DFT results

Calculations on the (10-10) facet of hexagonal Y5Ga3 (P63/mcm, No. 193) with r²SCAN yield a surface energy σ of 1.14 J m⁻².